When SrCeAlS4 (No. 11) is calculated with r2SCAN shifted to the HSE06 gap, the zero-frequency electronic refractive index is 2.13, the high-frequency dielectric constant is 4.52, the refractive index at 589 nm is 2.19, the Δn(λ → ∞) is 0.039, the 589 nm birefringence is 0.035 and the V-number is 24.

We ran r2SCAN shifted to the HSE06 gap on Ca3CoN3 (No. 176) and found that its zero-frequency electronic refractive index is 2.52, its high-frequency dielectric constant is 6.34, its refractive index at 589 nm is 3.22, its Δn(λ → ∞) is 0.420, its 589 nm birefringence is 1.125 and its direct optical absorption onset E_onset at 1 μm⁻¹ is 2.12 eV.

When Li2BaTiS4 (No. 121) is calculated with r2SCAN shifted to the HSE06 gap, the zero-frequency electronic refractive index is 2.23, the high-frequency dielectric constant is 4.97, the refractive index at 589 nm is 2.36, the Δn(λ → ∞) is 0.018, the 589 nm birefringence is 0.027 and the V-number is 12.

When CsPaBr4 (C2/m) is calculated with r2SCAN+rVV10 shifted to the HSE06 gap, the zero-frequency electronic refractive index is 1.91, the high-frequency dielectric constant is 3.65, the refractive index at 589 nm is 2.00, the Δn(λ → ∞) is 0.188, the 589 nm birefringence is 0.017 and the direct optical absorption onset E_onset at 1 μm⁻¹ is 1.79 eV.

We ran r2SCAN+rVV10 shifted to the HSE06 gap on Au2GeTe2 (No. 14) and found that its zero-frequency electronic refractive index is 4.24, its high-frequency dielectric constant is 18.0, its refractive index at 589 nm is 3.88, its Δn(λ → ∞) is 0.665, its 589 nm birefringence is 0.718 and its direct optical absorption onset E_onset at 1 μm⁻¹ is 0.78 eV.

We ran r2SCAN+rVV10 shifted to the HSE06 gap on RbGdHgSe3 (No. 63) and found that its zero-frequency electronic refractive index is 2.46, its high-frequency dielectric constant is 6.05, its refractive index at 589 nm is 2.70, its Δn(λ → ∞) is 0.193, its 589 nm birefringence is 0.261 and its direct optical absorption onset E_onset at 1 μm⁻¹ is 2.34 eV.

When AgZnNi2F8 (No. 12) is calculated with r2SCAN+U shifted to the HSE06 gap, the zero-frequency electronic refractive index is 1.68, the high-frequency dielectric constant is 2.82, the refractive index at 589 nm is 1.79, the Δn(λ → ∞) is 0.168, the 589 nm birefringence is 0.322 and the direct optical absorption onset E_onset at 1 μm⁻¹ is 2.39 eV.

We ran r2SCAN shifted to the HSE06 gap on lead bismuth oxyiodide (PbBiO2I) (No. 63) and found that its zero-frequency electronic refractive index is 2.45, its high-frequency dielectric constant is 6.00, its refractive index at 589 nm is 2.59, its Δn(λ → ∞) is 0.123, its 589 nm birefringence is 0.148 and its V-number is 14.

We ran r2SCAN shifted to the HSE06 gap on CuAlCr4Se8 (No. 216) and found that its zero-frequency electronic refractive index is 3.14, its high-frequency dielectric constant is 9.84, its refractive index at 589 nm is 4.02, its direct optical absorption onset E_onset at 1 μm⁻¹ is 1.72 eV, its calculated optical absorption onset relative to Eg is 0.59 eV and its direct optical absorption onset E_onset at 10 μm⁻¹ is 1.93 eV.

We ran r2SCAN shifted to the HSE06 gap on Sr2LaTa3O11 (No. 71) and found that its zero-frequency electronic refractive index is 2.00, its high-frequency dielectric constant is 4.01, its refractive index at 589 nm is 2.05, its Δn(λ → ∞) is 0.039, its 589 nm birefringence is 0.043 and its V-number is 33.

We ran r2SCAN shifted to the HSE06 gap on TlAg(CO3)2 (R-3) and found that its zero-frequency electronic refractive index is 1.95, its high-frequency dielectric constant is 3.81, its refractive index at 589 nm is 2.07, its Δn(λ → ∞) is 0.226, its 589 nm birefringence is 0.253 and its direct optical absorption onset E_onset at 1 μm⁻¹ is 2.48 eV.

We ran r2SCAN+rVV10 shifted to the HSE06 gap on AgIn5Se8 (P-42m) and found that its zero-frequency electronic refractive index is 2.67, its high-frequency dielectric constant is 7.14, its refractive index at 589 nm is 2.90, its Δn(λ → ∞) is 0.034, its 589 nm birefringence is 0.134 and its direct optical absorption onset E_onset at 1 μm⁻¹ is 1.30 eV.

We ran r2SCAN+rVV10 shifted to the HSE06 gap on C10H18CaO5 (No. 2) and found that its zero-frequency electronic refractive index is 1.58, its high-frequency dielectric constant is 2.48, its refractive index at 589 nm is 1.59, its Δn(λ → ∞) is 0.046, its 589 nm birefringence is 0.048 and its V-number is 66.

When C15H7N3S2 (No. 11) is calculated with r2SCAN+rVV10 shifted to the HSE06 gap, the zero-frequency electronic refractive index is 2.01, the high-frequency dielectric constant is 4.05, the refractive index at 589 nm is 2.36, the Δn(λ → ∞) is 0.615, the 589 nm birefringence is 1.349 and the direct optical absorption onset E_onset at 1 μm⁻¹ is 2.45 eV.

When BaCa2WN4 (Pmn21) is calculated with r2SCAN shifted to the HSE06 gap, the zero-frequency electronic refractive index is 2.25, the high-frequency dielectric constant is 5.04, the refractive index at 589 nm is 2.35, the Δn(λ → ∞) is 0.017, the 589 nm birefringence is 0.023 and the V-number is 17.

We ran r2SCAN shifted to the HSE06 gap+SOC on CsTl (No. 70) and found that its zero-frequency electronic refractive index is 4.08, its high-frequency dielectric constant is 16.6, its refractive index at 589 nm is 2.60, its Δn(λ → ∞) is 0.822, its 589 nm birefringence is 0.537 and its direct optical absorption onset E_onset at 1 μm⁻¹ is 0.51 eV.

When La2Te4O11 (No. 15) is calculated with r2SCAN shifted to the HSE06 gap, the zero-frequency electronic refractive index is 2.05, the high-frequency dielectric constant is 4.19, the refractive index at 589 nm is 2.10, the Δn(λ → ∞) is 0.210, the 589 nm birefringence is 0.235 and the V-number is 27.

We ran r2SCAN+U shifted to the HSE06 gap on TiV2O6 (C2/m) and found that its zero-frequency electronic refractive index is 2.24, its high-frequency dielectric constant is 5.02, its refractive index at 589 nm is 2.46, its Δn(λ → ∞) is 0.158, its 589 nm birefringence is 0.153 and its direct optical absorption onset E_onset at 1 μm⁻¹ is 2.26 eV.

We ran r2SCAN shifted to the HSE06 gap on TlPHS3 (No. 12) and found that its zero-frequency electronic refractive index is 2.37, its high-frequency dielectric constant is 5.63, its refractive index at 589 nm is 2.49, its Δn(λ → ∞) is 0.199, its 589 nm birefringence is 0.245 and its V-number is 15.

We ran r2SCAN shifted to the HSE06 gap on NpO(SO4) (No. 15) and found that its zero-frequency electronic refractive index is 1.75, its high-frequency dielectric constant is 3.05, its refractive index at 589 nm is 1.79, its Δn(λ → ∞) is 0.287, its 589 nm birefringence is 0.347 and its V-number is 20.

We ran r2SCAN shifted to the HSE06 gap on Sr2InReN4 (No. 2) and found that its zero-frequency electronic refractive index is 2.56, its high-frequency dielectric constant is 6.55, its refractive index at 589 nm is 2.88, its Δn(λ → ∞) is 0.123, its 589 nm birefringence is 0.258 and its direct optical absorption onset E_onset at 1 μm⁻¹ is 2.42 eV.

We ran r2SCAN shifted to the HSE06 gap on CsF5 (No. 194) and found that its zero-frequency electronic refractive index is 1.60, its high-frequency dielectric constant is 2.56, its refractive index at 589 nm is 1.65, its Δn(λ → ∞) is 0.712, its 589 nm birefringence is 0.811 and its direct optical absorption onset E_onset at 1 μm⁻¹ is 4.28 eV.

We ran r2SCAN shifted to the HSE06 gap+SOC on K3TlCl4 (No. 139) and found that its zero-frequency electronic refractive index is 1.72, its high-frequency dielectric constant is 2.96, its refractive index at 589 nm is 1.76, its Δn(λ → ∞) is 0.033, its 589 nm birefringence is 0.047 and its V-number is 21.

We ran r2SCAN+U shifted to the HSE06 gap on Cs2MoF7 (No. 15) and found that its zero-frequency electronic refractive index is 1.60, its high-frequency dielectric constant is 2.57, its refractive index at 589 nm is 1.63, its Δn(λ → ∞) is 0.039, its 589 nm birefringence is 0.041 and its direct optical absorption onset E_onset at 1 μm⁻¹ is 5.04 eV.

We ran r2SCAN+rVV10 shifted to the HSE06 gap on C5H13ClN2O2S (No. 11) and found that its zero-frequency electronic refractive index is 1.64, its high-frequency dielectric constant is 2.68, its refractive index at 589 nm is 1.65, its Δn(λ → ∞) is 0.021, its 589 nm birefringence is 0.022 and its V-number is 63.

We ran r2SCAN+U+rVV10 shifted to the HSE06 gap on MnMo2F12 (No. 2) and found that its zero-frequency electronic refractive index is 1.69, its high-frequency dielectric constant is 2.86, its refractive index at 589 nm is 1.76, its Δn(λ → ∞) is 0.083, its 589 nm birefringence is 0.151 and its direct optical absorption onset E_onset at 1 μm⁻¹ is 2.35 eV.

When Ba2MgF6 (No. 14) is calculated with r2SCAN shifted to the HSE06 gap, the zero-frequency electronic refractive index is 1.47, the high-frequency dielectric constant is 2.17, the refractive index at 589 nm is 1.48, the Δn(λ → ∞) is 0.013, the 589 nm birefringence is 0.014 and the V-number is 95.

When Na2CdTiF8 (Cmmm) is calculated with r2SCAN shifted to the HSE06 gap, the zero-frequency electronic refractive index is 1.49, the high-frequency dielectric constant is 2.22, the refractive index at 589 nm is 1.50, the Δn(λ → ∞) is 0.050, the 589 nm birefringence is 0.053 and the V-number is 49.

When Ba2Mn2TiSi2O9(PO4) (No. 2) is calculated with r2SCAN+U shifted to the HSE06 gap, the zero-frequency electronic refractive index is 1.90, the high-frequency dielectric constant is 3.61, the refractive index at 589 nm is 1.78, the Δn(λ → ∞) is 0.146, the 589 nm birefringence is 0.869 and the direct optical absorption onset E_onset at 1 μm⁻¹ is 1.64 eV.

We ran r2SCAN+rVV10 shifted to the HSE06 gap on C6H3Li2N3O7 (No. 4) and found that its zero-frequency electronic refractive index is 1.70, its high-frequency dielectric constant is 2.89, its refractive index at 589 nm is 1.73, its Δn(λ → ∞) is 0.255, its 589 nm birefringence is 0.276 and its V-number is 30.

We ran r2SCAN shifted to the HSE06 gap on Ag2Be2F7 (No. 12) and found that its zero-frequency electronic refractive index is 2.64, its high-frequency dielectric constant is 6.95, its Δn(λ → ∞) is 2.366, its 589 nm birefringence is 1.282, its direct optical absorption onset E_onset at 1 μm⁻¹ is 0.74 eV and its calculated optical absorption onset relative to Eg is 0.01 eV.

When GdAlCl6 (No. 5) is calculated with r2SCAN+rVV10 shifted to the HSE06 gap, the zero-frequency electronic refractive index is 1.73, the high-frequency dielectric constant is 3.00, the refractive index at 589 nm is 1.75, the Δn(λ → ∞) is 0.044, the 589 nm birefringence is 0.048 and the V-number is 48.